Simulation summary

At the r²SCAN on HSE06 geometries level, a N-for-O substitution (N(O)) in wurtzite zinc monoxide (P63mc) (charge +1, spin 1, about C1 symmetry, nucleus: N with 4 Zn at 2.01 to 2.25 Å, part of the defect and with the most spin) (remark: this charge is never the stable one) shows a quadrupole coupling eQVzz/h of ¹⁴N of -4.92 MHz and a net spin on the atom (in its Voronoi cell) of 1.209 electrons.
At the r²SCAN+rVV10 level, atomic Cl adsorbed on hydroxylated monoclinic HfO2(-111), with 2.3 terminal OH and 2.3 bridging OH per nm² (coverage 0.76 per nm²) shows a deformation energy of the surface of 0.47 eV, an interaction energy of the deformed adsorbate and surface of -1.86 eV, a nonlocal dispersion term of the adsorption energy of -0.16 eV, a zero-point energy change on adsorption of 0.03 eV and a highest harmonic wavenumber of the adsorbate of 257 cm-1.
At the hybrid DFT (HSE06) level, H in an interstitial position (H(i)) in diamond cubic elemental silicon (Fd-3m) (net spin 1 μB at charge 0 and 0 μB at charge -1, in a metastable form at charge 0) (remark: one charge is never the lowest (negative U)) shows a mass-weighted displacement ΔQ between the charge states (0/-1) of 1.40 amu^½ Å and a largest displacement of an atom between the charge states (0/-1) of 0.25 Å.
At the harmonic transition-state theory on rev-vdW-DF2 level, CH3C(a) → CH3(a) + C(a) on a tetragonal MoSi2(112) slab terminated by Si (remark: this method missed its lab check on barriers) shows a log10 of the forward rate constant in s⁻¹ (200 °C) of -11.2, a log10 of the forward rate constant in s⁻¹ (300 °C) of -6.9 and a log10 of the forward rate constant in s⁻¹ (400 °C) of -3.8.
At the HSE06 on r²SCAN geometries level, a Zn atom (bonded to 4 O; 3.01 Å from the defect) at an O vacancy (charge +2; the missing O was bonded to 3 In; nearest metals In at 2.1 Å, In at 2.2 Å, In at 2.2 Å, Zn at 3.0 Å and In at 3.2 Å) in amorphous-phase InGaZnO4 (remark: such values missed their lab check; a learned potential made the glass) shows a quadrupole coupling C_Q of ⁶⁷Zn of 25.3 MHz.
According to optB88-vdW//rev-vdW-DF2, NH3 adsorbed on Mo(110) already carrying 7.1 CO adsorbates per square nanometre (1.12 nm² cell) (remark: the same calculation in rev-vdW-DF2 missed its lab check on clean surfaces) has an adsorption energy (negative if bound) of -1.55 eV and a change in adsorption energy from the clean surface (positive if weaker) of -0.43 eV.
According to LAK, L12 InMg3 (Pm-3m) (r2SCAN structure) has a product ρλ of resistivity and mean free path (constant mean free path) of 9.58 ×10⁻¹⁶ Ω m².
According to r²SCAN+rVV10 with HSE06 band edges, a Co-for-Al substitution (Co(Al)) in cubic aluminium antimonide (remark: spin-orbit coupling matters here, and is left out; less sure for a partly filled d or f shell; this method missed its lab check) has a transition level above valence band (0/-1) of 0.22 eV and a transition level below conduction band (0/-1) of 1.54 eV.
At the B2GP-PLYP-D3(BJ)//ωB97X-D3(BJ) level, gaseous Mo(CO)5(PMe3) (name: pentacarbonyl(trimethylphosphine)molybdenum) (remark: not checked against measurements; an electronic state is unsure; more diffuse functions might bind the anion more; the ion is at best metastable; a dipole-bound anion wouldn't show in this basis) shows an adiabatic electron affinity of -0.11 eV.
According to rev-vdW-DF2, the band of the symmetric C-H stretch of CH3 bonded to C (one mode per cell) at the reacting site after the step O-H* + Si(nPr)(OMe)3 → O-Si(nPr)(OMe)2* + MeOH on hydroxylated α-cristobalite SiO2(101) (single silanols, 4.9 OH/nm²) (1.6 nm² cell) (remark: not checked against measurements; the product may have lower forms) has an infrared intensity (per cell, field normal to the surface) of 1.3 km/mol.
According to RPBE//rev-vdW-DF2, CHC adsorbed on Co/Si-terminated CoSi(100) precovered with 13.7 Si per nm² (1.17 nm² cell) (remark: the same calculation in rev-vdW-DF2 missed its lab check on clean surfaces) has a formation energy (against CH4(g) and H2(g)) of 3.73 eV and a change in adsorption energy from the clean surface (positive if weaker) of -0.04 eV.
At the ωB97M-V/SMD//B3LYP-D4 level, the third intermediate in the aqueous oxidation of the Ge-H bond of GeF3-H by HO2⁻ (3 further explicit waters, etchant at 1 mol/L, multistep oxidation; at this point: adduct) shows a Ge-H Wiberg bond order (bond to the leaving group) of 0.83, an intrinsic atomic orbital charge on the central Ge of 1.54 e and an intrinsic atomic orbital charge on the leaving H of -0.18 e.
According to r²SCAN + spin-orbit coupling, AuLa (Cmcm) (r2SCAN structure, axes a < c < b) has a mean Fermi velocity of 5.27 ×10⁵ m/s.
At the LAK level, Ca3Au4 (R-3) (r2SCAN structure) shows a mean Fermi velocity of 5.88 ×10⁵ m/s.
At the r²SCAN + harmonic transition-state theory level, interstitial F diffusion in nickel monosilicide (Pnma) (on the way F takes a site of Si and pushes that atom out, in the fastest direction, along [010]) (remark: not checked against measurements; most of the impurity would be trapped at vacancies, so a measured diffusivity would be lower) shows a log10 of the diffusivity in m²/s (100 °C) of -15.9, a log10 of the diffusivity in m²/s (400 °C) of -11.7, a log10 of the diffusivity in m²/s (800 °C) of -9.8, an activation energy of diffusion (Arrhenius slope at 400 °C) of 0.68 eV and a log10 of the diffusion prefactor D0 in m²/s (400 °C) of -6.6.
According to optB88-vdW//rev-vdW-DF2, Cu(111)-adsorbed BN(C(CH3)(NCH3))(CH3) (remark: the same calculation in rev-vdW-DF2 missed its lab check) has a formation energy (against BH3(g), NH3(g), CH4(g) and H2(g)) of 2.72 eV.